Simulation summary

When Ga4InP3Sb2 (space group Cm) (same cell size and shape as InGa4As3Sb2) is calculated with GGA-PBEsol, the mean distance to the nearest neighbour is 2.490 Å and the mean distance from the P site to its 4 nearest neighbours is 2.493 Å.

When TaTiGeSi3 (space group C2) (at 6 gigapascals) is calculated with PBE+SOC, the density of states within about 0.2 eV of the Fermi level is 0.246 states/eV per atom.

We ran LDA on zinc monoselenide (space group R3m) (same cell size and shape as ZnS) and found that its hole mass (harmonic mean over directions) is 0.281 m_e. Experiment gives unstrained ZnSe (phase not stated) a hole mass of 0.6 m_e (300 K, zincblende and wurtzite not distinguished).

We ran GGA-PBE on Ag3Ga4 (space group Amm2) and found that its formation energy is 0.02 eV/atom.